With HSE06+D3, we obtain for a sheet of HgPtCl6 in C2/m (2 layers) a calculated band-gap energy of 2.53 eV.

With SG4, we obtain for the (110) facet of Ta-Nb-Mo compound Ta₃NbMo₂ in No. 123 (film 6.8 angstroms in thickness) a work function Φ of 4.60 eV.